Computed values

* bare rutile SnO2(110), ordered monolayer of the phosphonic acid C12H27O3P (R-PO(OH)2 → RPO3H* + H*, R = dodecyl, H* on a surface anion): r2SCAN+rVV10 on rev-vdW-DF2 geometries (remark: this kind of calculation missed its lab check; sensitive to the slab's thickness; at one density or more, not every molecule is bonded to the surface; at one density or more, a proton has passed between the heads, so the equation gives their average form; at one density or more, protons moved, so the layer isn't quite the equation's product) grafting density σ with minimum energy per molecule (σ = 2.33, 3.11 or 4.66) 2.33 molecules/nm²